Calculated properties

## amorphous Al2O3 on monolayer MoS2, Mo atom (bonded to 6 S at 2.39 Å; 3.1 Å into the monolayer MoS2 from the interface) in a stack
HSE06 on HSE06+D3(BJ) geometries results
remark: one small model of the interface
ground-state intrinsic atomic orbital (IAO) charge on the molybdenum atom: 0.41 e